Simulation summary

According to r2SCAN+U, La2NiAlO6 (C2/m) has a hole effective mass at 15 degrees from the direction perpendicular to the bc plane of 1.1 m0, a hole effective mass mh* at 15° from [001] of 3.0 m0 and a hole effective mass along the b axis of 5.4 m0. According to r2SCAN meta-GGA, Tl2UF8 (I4/mmm) has an E_form of -3.0 eV per atom.